At the r²SCAN level, an In atom (bonded to 6 O; 3.68 Å from the defect) at an O vacancy holding two H (charge 0; as two H on metals; the missing O was bonded to 3 In and 1 Ga; nearest metals Ga at 1.9 Å, In at 2.3 Å, In at 2.4 Å, In at 2.8 Å and Zn at 3.3 Å) in low-density amorphous InGaZnO4 (5.53 g/cm³) (remark: such values missed their lab check, which had only other elements; a learned potential made the glass; includes a lasting rearrangement of the glass) shows a quadrupole coupling C_Q of ¹¹⁵In of -202 MHz and a field-gradient asymmetry η of 0.54.
At the r²SCAN level, an In atom (bonded to 5 O; 2.38 Å from the defect) at an O vacancy (charge +2; the missing O was bonded to 4 In and 1 Zn; nearest metals In at 2.3 Å, In at 2.3 Å, Zn at 2.4 Å, In at 2.4 Å and In at 2.5 Å) in indium zinc oxide (amorphous, 2 In per 1 Zn) (remark: such values missed their lab check, which had only other elements; a learned potential made the glass) shows a quadrupole coupling C_Q of ¹¹⁵In of 207 MHz and a field-gradient asymmetry η of 0.50.
According to r²SCAN, an In atom (bonded to 5 O; 2.69 Å from the defect) at an O vacancy (charge +2; the missing O was bonded to 4 In; nearest metals In at 2.3 Å, In at 2.4 Å, In at 2.6 Å, In at 2.7 Å and Ga at 3.3 Å) in amorphous InGaZnO_x (In/Ga/Zn molar ratio 3/2/1) (remark: such values missed their lab check, which had only other elements; a learned potential made the glass; the structure isn't a minimum in HSE06; the sign means little, as η is near 1) has a quadrupole coupling C_Q of ¹¹⁵In of -278 MHz and a field-gradient asymmetry η of 0.97.
At the LAK on r2SCAN geometries level, an In atom (bonded to 5 O and 1 H; to 6 O without the defect; 2.37 Å from the defect) at an O vacancy with one H 2.8 Å away (charge -1; as H on metal; the missing O was bonded to 3 In and 1 Ga; the metals nearest to the vacant site are Ga at 1.4 Å, In at 2.0 Å, In at 2.5 Å, In at 3.6 Å and Ga at 3.9 Å) in amorphous InGaZnO_x (In/Ga/Zn molar ratio 3/1/1) (remark: such values missed their lab check, which had only other elements; a learned potential made the glass; metals trap two of the electrons, and in HSE06 such forms are almost never as stable as charge +1) shows a quadrupole coupling C_Q of ¹¹⁵In of -227 MHz.
According to LAK on r2SCAN geometries, an In atom (bonded to 5 O; 3.03 Å from the defect) at interstitial H (charge -1; as a hydroxyl; nearest metals Zn at 2.3 Å, Zn at 2.6 Å, In at 2.7 Å, In at 2.7 Å and In at 3.0 Å) in indium zinc oxide (amorphous, 5 In per 1 Zn) (remark: such values missed their lab check, which had only other elements; a learned potential made the glass; it may ionize in a larger cell; metals trap two of the electrons, and in HSE06 such forms are almost never as stable as charge +1; includes a lasting rearrangement of the glass) has a quadrupole coupling C_Q of ¹¹⁵In of 307 MHz.
At the HSE06 on r2SCAN geometries level, an In atom (bonded to 6 O; 3.89 Å from the defect) at an O vacancy (charge 0; the missing O was bonded to 4 In; nearest metals In at 1.6 Å, In at 2.2 Å, In at 2.2 Å, In at 2.6 Å and In at 3.6 Å) in indium gallium oxide (amorphous, 2 In per 1 Ga) (remark: such values missed their lab check, which had only other elements; a learned potential made the glass) shows a quadrupole coupling C_Q of ¹¹⁵In of -121 MHz.
According to HSE06 on r2SCAN geometries, an In atom (bonded to 5 O; to 6 O without the defect; 3.01 Å from the defect) at an O vacancy holding one H (charge +1; as H on metal; the missing O was bonded to 2 In and 2 Zn; nearest metals In at 1.9 Å, Zn at 2.0 Å, Zn at 2.2 Å, In at 3.0 Å and Ga at 3.0 Å) in amorphous InGaZnO_x (In/Ga/Zn molar ratio 1/1/4) (remark: such values missed their lab check, which had only other elements; a learned potential made the glass) has a quadrupole coupling C_Q of ¹¹⁵In of 227 MHz.
According to HSE06 on r2SCAN geometries, an In atom (bonded to 6 O; to 5 O without the defect; 2.59 Å from the defect) at interstitial H (charge +1; as a hydroxyl; nearest metals In at 2.6 Å, In at 2.6 Å, In at 2.6 Å, In at 2.8 Å and In at 3.2 Å) in indium gallium oxide (amorphous, 3 In per 1 Ga) (remark: such values missed their lab check, which had only other elements; a learned potential made the glass; includes a lasting rearrangement of the glass) has a quadrupole coupling C_Q of ¹¹⁵In of 411 MHz.
At the r²SCAN level, an In atom (bonded to 5 O at 2.03 to 2.31 Å) in amorphous In-Ga oxide (In:Ga = 1:2) (defect-free, quenched sample 8) (remark: such values missed their lab check, which had only other elements; a learned potential made the glass; the sign means little, as η is near 1) shows a quadrupole coupling C_Q of ¹¹⁵In of -185 MHz and a field-gradient asymmetry η of 0.98.
According to LAK on r2SCAN geometries, an In atom (bonded to 5 O; 3.61 Å from the defect) at an O vacancy (charge +2; the missing O was bonded to 2 In and 2 Zn; nearest metals In at 2.1 Å, Zn at 2.2 Å, In at 2.6 Å, Zn at 2.8 Å and In at 3.4 Å) in amorphous InGaZnO_x (In/Ga/Zn molar ratio 5/1/3) (remark: such values missed their lab check, which had only other elements; a learned potential made the glass) has a quadrupole coupling C_Q of ¹¹⁵In of 122 MHz.
According to r²SCAN, an In atom (bonded to 5 O; 3.67 Å from the defect) at an O vacancy (charge 0; the missing O was bonded to 1 In and 2 Ga; nearest metals Ga at 1.4 Å, In at 1.7 Å, Ga at 2.6 Å, Ga at 3.5 Å and Ga at 3.5 Å) in amorphous In-Ga oxide (In:Ga = 1:5) (remark: such values missed their lab check, which had only other elements; a learned potential made the glass; includes a lasting rearrangement of the glass) has a quadrupole coupling C_Q of ¹¹⁵In of 162 MHz and a field-gradient asymmetry η of 0.52.
At the r²SCAN level, an In atom (bonded to 6 O; 3.37 Å from the defect) at interstitial H (charge +1; as a hydroxyl; nearest metals Zn at 2.4 Å, Zn at 2.5 Å, Zn at 2.6 Å, Zn at 2.7 Å and In at 2.7 Å) in indium zinc oxide (amorphous, 1 In per 2 Zn) (remark: such values missed their lab check, which had only other elements; a learned potential made the glass) shows a quadrupole coupling C_Q of ¹¹⁵In of 272 MHz and a field-gradient asymmetry η of 0.42.